BEEF-vdW, on RPBE's structures predicts that Ca3Ni2As3(010) surface in Cmcm, no. 63 has an adsorption energy of H by BEEF-vdW of 0.05 eV, an adsorption energy of S by BEEF-vdW of -1.70 eV and an adsorption energy of H less that of S by BEEF-vdW of 1.75 eV. BEEF-vdW, on RPBE's structures predicts that AlB2-type VB2(10-11) surface in P6/mmm, no. 191 has an adsorption energy of H by BEEF-vdW of -0.31 eV. BEEF-vdW, on RPBE's structures predicts that Ni4Si(121) surface in I4/m, no. 87 has an adsorption energy of H by BEEF-vdW of -0.52 eV, an adsorption energy of S by BEEF-vdW of -1.87 eV and an adsorption energy of H less that of S by BEEF-vdW of 1.35 eV. BEEF-vdW, on RPBE's structures gives Zr6C3O2(10-1) surface in C2/m, no. 12 (slab: large) an adsorption energy of H by BEEF-vdW of -0.60 eV. BEEF-vdW, on RPBE's structures gives the (301) surface of PdPt8 in I4/mmm an adsorption energy of H by BEEF-vdW of -0.32 eV, an adsorption energy of S by BEEF-vdW of -1.80 eV and an adsorption energy of H less that of S by BEEF-vdW of 1.48 eV. BEEF-vdW, on RPBE's structures gives Mg2Zr2Ag(001) surface in I4/mmm, no. 139 an adsorption energy of H by BEEF-vdW of -0.16 eV. BEEF-vdW, on RPBE's structures predicts that Ni3Si2(100) surface in Cmcm, no. 63 has an adsorption energy of H by BEEF-vdW of -0.47 eV, an adsorption energy of S by BEEF-vdW of -1.78 eV and an adsorption energy of H less that of S by BEEF-vdW of 1.31 eV. BEEF-vdW, on RPBE's structures gives the (100) surface of RhBiSb in P21/c an adsorption energy of H by BEEF-vdW of 0.03 eV, an adsorption energy of OOH by BEEF-vdW of 3.48 eV and an adsorption energy of H less that of OOH by BEEF-vdW of -3.45 eV. BEEF-vdW, on RPBE's structures predicts that Zr5BBi3(10-10) surface in P63/mcm, no. 193 has an adsorption energy of H by BEEF-vdW of -0.88 eV. BEEF-vdW, on RPBE's structures predicts that hexagonal Pd2Si(0001) surface (slab: large) has an adsorption energy of H by BEEF-vdW of 0.13 eV, an adsorption energy of O by BEEF-vdW of 0.00 eV and an adsorption energy of H less that of O by BEEF-vdW of 0.13 eV. BEEF-vdW, on RPBE's structures gives the (201) surface of B20 RhSi in P213 (slab: large) an adsorption energy of H by BEEF-vdW of -0.20 eV. BEEF-vdW, on RPBE's structures gives the (110) surface of IrB2 in Pmmn an adsorption energy of H by BEEF-vdW of -0.60 eV, an adsorption energy of CO by BEEF-vdW of -1.19 eV and an adsorption energy of H less that of CO by BEEF-vdW of 0.59 eV. BEEF-vdW, on RPBE's structures predicts that Nb4SiC2(0001) surface in P63/mmc, no. 194 (slab: large) has an adsorption energy of H by BEEF-vdW of -1.00 eV. BEEF-vdW, on RPBE's structures predicts that Mo2CrB2(201) surface in P4/mbm, no. 127 has an adsorption energy of H by BEEF-vdW of -0.71 eV, an adsorption energy of CO by BEEF-vdW of -1.72 eV and an adsorption energy of H less that of CO by BEEF-vdW of 1.02 eV. BEEF-vdW, on RPBE's structures predicts that Mg2Pt2Ga(01-11) surface in P-3m1, no. 164 (slab: large) has an adsorption energy of H by BEEF-vdW of -0.16 eV, an adsorption energy of CO by BEEF-vdW of -0.74 eV and an adsorption energy of H less that of CO by BEEF-vdW of 0.58 eV. BEEF-vdW, on RPBE's structures gives the (0001) surface of BiPd2Te3 in P-3m1 an adsorption energy of H by BEEF-vdW of 0.46 eV, an adsorption energy of S by BEEF-vdW of 0.12 eV and an adsorption energy of H less that of S by BEEF-vdW of 0.34 eV.